| Crystal | Space group | Case | Theory | Remark | Substitutional energy [eV] |
|---|---|---|---|---|---|
| rhombohedral Sc<sub>2</sub>AsS | R-3m, No. 166 | Mo<sub>Sc</sub>, site fraction 1/14 | OFR2 | doubtful: it includes the strain energy of another functional's geometry | 3.78 |